DFT results

Crystal  Space group  Case  Method  D(E) averaged from about 0.4 eV below to about 0.4 eV above EF [states/eV per atom]
triclinic Zr3Pd4Sb4  #1  Zr(i)×, periodic cell with 33 atoms  BEEF-vdW  0.453